Y3InGa3AlN8 (Pm, no. 6) was studied in LDA, where its mixing enthalpy with respect to Pm In4Ga3AlN8 and Pm Y4Ga3AlN8 equals -0.093 meV per atom.